Computed values

compound; system; method; remark; adsorption energy of the intact molecule, negative when bound [eV]
non-crystalline SiO2 with 4.1 surface OH groups per square nanometer; "MoO2Cl2 adsorbed on a full inhibitor layer of trimethoxy(propyl)silane (bound by Si(nPr)(OMe)3 + H* → SiC5H13O2* + CH4O; 2.8 per nm²), less one molecule per cell,, 1.45 nm² supercell"; HSE06-D3(BJ)//r2SCAN+rVV10; "not checked against measurements; one patch of a glass that a learned potential made; the slab has a lower form"; -0.88